| Crystal | Functional | Remark | Result |
|---|---|---|---|
| FeSi (100) (P2<sub>1</sub>3) on ZrO<sub>2</sub> (111) (Fm-3m), coincidence cell 2 | r2SCAN+rVV10 with HSE06 band edges | - | valence band discontinuity ΔE<sub>v</sub> (positive if higher in FeSi) 2.66 eV; conduction band discontinuity ΔE<sub>c</sub> (positive if higher in FeSi) -0.878 eV |
| CaI<sub>2</sub> (0001) (P-3m1) on SnO<sub>2</sub> (110) (P4<sub>2</sub>/mnm) | r2SCAN+rVV10 with HSE06 band edges | - | valence band discontinuity ΔE<sub>v</sub> (positive if higher in CaI<sub>2</sub>) 1.84 eV; conduction band discontinuity ΔE<sub>c</sub> (positive if higher in CaI<sub>2</sub>) 3.27 eV |
| OsP<sub>2</sub> (101) (Pnnm) on Ge (110) (Fd-3m), coincidence cell 2 | r2SCAN+rVV10 with HSE06 band edges | - | valence band discontinuity ΔE<sub>v</sub> (positive if higher in OsP<sub>2</sub>) -0.501 eV; conduction band discontinuity ΔE<sub>c</sub> (positive if higher in OsP<sub>2</sub>) 0.204 eV |
| NaLuS<sub>2</sub> (0001) (R-3m) on MoSe<sub>2</sub> (0001) (P6<sub>3</sub>/mmc) | r2SCAN+rVV10 with HSE06 band edges | - | valence band discontinuity ΔE<sub>v</sub> (positive if higher in NaLuS<sub>2</sub>) 0.868 eV; conduction band discontinuity ΔE<sub>c</sub> (positive if higher in NaLuS<sub>2</sub>) 2.71 eV |
| TiS<sub>3</sub> (001) (P2<sub>1</sub>/m) on ZnTe (110) (F-43m) | r2SCAN+rVV10 with HSE06 band edges | - | valence band discontinuity ΔE<sub>v</sub> (positive if higher in TiS<sub>3</sub>) -0.519 eV; conduction band discontinuity ΔE<sub>c</sub> (positive if higher in TiS<sub>3</sub>) -1.47 eV |
| P4/nmm CaHBr(001) on C2/m Ga2O3(100) | r2SCAN+rVV10 with HSE06 band edges | - | valence band discontinuity ΔE<sub>v</sub> (positive if higher in CaHBr) 0.702 eV; conduction band discontinuity ΔE<sub>c</sub> (positive if higher in CaHBr) 1.69 eV |
| Sr<sub>3</sub>P<sub>4</sub> (010) (Fdd2) on Cu<sub>2</sub>ZnSiS<sub>4</sub> (010) (Pmn2<sub>1</sub>) | r2SCAN+rVV10 with HSE06 band edges | - | valence band discontinuity ΔE<sub>v</sub> (positive if higher in Sr<sub>3</sub>P<sub>4</sub>) 0.986 eV; conduction band discontinuity ΔE<sub>c</sub> (positive if higher in Sr<sub>3</sub>P<sub>4</sub>) -0.213 eV |
| SrHfO<sub>3</sub> (010) (Pnma) on PdSe<sub>2</sub> (001) (Pbca) | r2SCAN+rVV10 with HSE06 band edges | - | valence band discontinuity ΔE<sub>v</sub> (positive if higher in SrHfO<sub>3</sub>) -1.40 eV |
| P-3m1 Pr2O2S(0001) on F-43m GaAs(111)B | r2SCAN+rVV10 with HSE06 band edges | 4f levels left out | valence band discontinuity ΔE<sub>v</sub> (positive if higher in Pr<sub>2</sub>O<sub>2</sub>S) -1.56 eV; conduction band discontinuity ΔE<sub>c</sub> (positive if higher in Pr<sub>2</sub>O<sub>2</sub>S) 1.01 eV |
| SrHCl (001) (P4/nmm) on Cu<sub>2</sub>O (110) (Pn-3m) | r2SCAN+rVV10 with HSE06 band edges | - | valence band discontinuity ΔE<sub>v</sub> (positive if higher in SrHCl) -1.70 eV; conduction band discontinuity ΔE<sub>c</sub> (positive if higher in SrHCl) 1.39 eV |
| P4/nmm AgLaOS(001) on I4/mmm CaO2(001) | r2SCAN+rVV10 with HSE06 band edges | - | valence band discontinuity ΔE<sub>v</sub> (positive if higher in AgLaOS) 2.01 eV; conduction band discontinuity ΔE<sub>c</sub> (positive if higher in AgLaOS) -0.703 eV |
| Pr<sub>2</sub>O<sub>2</sub>Se (01-11) (P-3m1) on Cu<sub>3</sub>VSe<sub>4</sub> (100) (P-43m) | r2SCAN+rVV10 with HSE06 band edges | 4f levels left out | valence band discontinuity ΔE<sub>v</sub> (positive if higher in Pr<sub>2</sub>O<sub>2</sub>Se) -0.282 eV; conduction band discontinuity ΔE<sub>c</sub> (positive if higher in Pr<sub>2</sub>O<sub>2</sub>Se) 1.02 eV |
| Ia-3 Dy2O3(110) on Fm-3m Ar(110) | r2SCAN+rVV10 with HSE06 band edges | 4f levels left out | valence band discontinuity ΔE<sub>v</sub> (positive if higher in Dy<sub>2</sub>O<sub>3</sub>) 5.45 eV; conduction band discontinuity ΔE<sub>c</sub> (positive if higher in Dy<sub>2</sub>O<sub>3</sub>) 0.535 eV |
| BN (0001) (P6<sub>3</sub>/mmc) on ThS<sub>2</sub> (001) (Pnma) | r2SCAN+rVV10 with HSE06 band edges | - | valence band discontinuity ΔE<sub>v</sub> (positive if higher in BN) -1.68 eV; conduction band discontinuity ΔE<sub>c</sub> (positive if higher in BN) 2.18 eV |
| NaCl (100) (Fm-3m) on BaTiO<sub>3</sub> (100) (Amm2) | r2SCAN+rVV10 with HSE06 band edges | - | valence band discontinuity ΔE<sub>v</sub> (positive if higher in NaCl) -0.122 eV; conduction band discontinuity ΔE<sub>c</sub> (positive if higher in NaCl) 3.05 eV |
| ZnF<sub>2</sub> (100) (P4<sub>2</sub>/mnm) on InI (001) (Cmcm), coincidence cell 3 | r2SCAN+rVV10 with HSE06 band edges | - | valence band discontinuity ΔE<sub>v</sub> (positive if higher in ZnF<sub>2</sub>) -4.40 eV; conduction band discontinuity ΔE<sub>c</sub> (positive if higher in ZnF<sub>2</sub>) 0.336 eV |